Simulation summary

When a surface Si atom (bonded to 3 Si, and to Si of the adsorbate; level with the adsorbate-free surface's top heavy atom) beside the adsorbed product of the step Si-H* + SiH2I2 → Si-SiH2I* + HI on Si(100)-(2×1):H with H–Si–Si–H dimers (at a coverage of 0.85/nm²) is calculated with r²SCAN on r²SCAN+rVV10 geometries (remark: the product may have lower forms), the Bader charge of Si (ground state) is -0.02 e and the Bader charge of Si (with the core hole, counting its charge) is -1.50 e.
When a Si atom (in H6NSi2; bonded to 3 H and N; one of 2 alike) of reacted trisilylamine (split into H6NSi2 (on Si) and SiH3 (on O)) on dehydrated amorphous SiO<sub>2</sub> with strained, exposed Si sites and 1.4 free OH/nm² (at a coverage of 0.69/nm²) is calculated with r²SCAN on r²SCAN+rVV10 geometries (remark: one small patch, and a learned potential made the glass; the surface is metastable, as it has a lower form; other products may be lower), the Bader charge of Si (ground state) is 2.73 e, the Bader charge of Si (with the core hole, counting its charge) is 2.07 e and the adsorbate's gain of Bader electrons with the core hole (which overstates the charge transfer) is 0.12.
When an arsenic-on-silicon substitution (As<sub>Si</sub>) in β-Si<sub>3</sub>N<sub>4</sub> (charge -3, atom: Si with 4 N at 1.71 to 1.79 Å and 1 As at 2.39 Å, 2.4 Å from the defect) is calculated with r2SCAN, the Bader charge of Si (ground state) is 3.02 e and the change in the Bader charge of Si (from the perfect crystal) is -0.06 e.
When a surface Si atom (bonded to 4 Ni and Si, and to N of the adsorbate; level with the adsorbate-free surface's top heavy atom) beside intact adsorbed trisilylamine on bare NiSi(010), in the setting Pnma, whose b is the shortest axis (coverage 0.89 per nm²) is calculated with r²SCAN on r²SCAN+rVV10 geometries (remark: the thin slab distorts; the surface is metastable, as it has a lower form; partly dissociated, with a bond stretched by over 18%; at best metastable, as a reacted form is lower), the Bader charge of Si (ground state) is 0.86 e and the Bader charge of Si (with the core hole, counting its charge) is 0.06 e.
We ran r²SCAN on r²SCAN+rVV10 geometries on a surface Si atom (bonded to 3 Co and 3 Si, and to N of the adsorbate; 0.1 Å below the adsorbate-free surface's top heavy atom) beside intact adsorbed N2H4 on adsorbate-free CoSi<sub>2</sub>(111) cut to expose an intact Si-Co-Si sandwich layer (at a coverage of 0.91/nm²) and found that its Bader charge of Si (ground state) is 0.89 e and its Bader charge of Si (with the core hole, counting its charge) is 0.00 e.
We ran r2SCAN on an oxygen–fluorine defect pair (O<sub>i</sub>–F<sub>i</sub>) in 4H-SiC (4H polytype, charge -1, on the C site with 4 Si at 1.88 to 1.90 Å, atom: Si with 1 O at 1.63 Å, 1 F at 1.86 Å and 3 C at 1.89 to 1.91 Å, 1.6 Å from the defect) and found that its Bader charge of Si (ground state) is 2.88 e and its change in the Bader charge of Si (from the perfect crystal) is 0.15 e.
When a Si atom (bonded to O and 3 C) of intact adsorbed SiMe3(OEt) on adsorbate-free Ru(0001) (at a coverage of 0.99/nm²) is calculated with r²SCAN on r²SCAN+rVV10 geometries (remark: at best metastable, as a reacted form is lower), the Bader charge of Si (ground state) is 2.89 e.
When a Si atom (bonded to 2 N and 2 C) of intact adsorbed SiMe2(NMe2)2 on clean C54-TiSi<sub>2</sub>(001) (at a coverage of 0.64/nm²) is calculated with r²SCAN on r²SCAN+rVV10 geometries (remark: the thin slab distorts; the surface is metastable, as it has a lower form), the Bader charge of Si (ground state) is 2.91 e.
When Si migration by the vacancy mechanism in Nb in Im-3m (on Nb's site, paired with a vacancy of Nb) is calculated with r2SCAN, the Bader charge of Si (in the lowest state) is -1.30 e, the magnetic moment of Si (in the lowest state) is 0.0 μB, the relaxation volume (in the lowest state) is -14.5 Å³ and the shortest Si-Nb distance (in the lowest state) is 2.78 Å.
We ran r²SCAN on r²SCAN+rVV10 geometries on a surface Si atom (bonded to 2 Si and Ge, and to N of the adsorbate; 0.6 Å below the adsorbate-free surface's top heavy atom) beside intact adsorbed pyridine on adsorbate-free (100) surface of Si<sub>0.5</sub>Ge<sub>0.5</sub> with p(2×2)-ordered tilted dimers (at a coverage of 0.82/nm²) (remark: one random arrangement of the alloy) and found that its Bader charge of Si (ground state) is 0.33 e and its Bader charge of Si (with the core hole, counting its charge) is -0.37 e.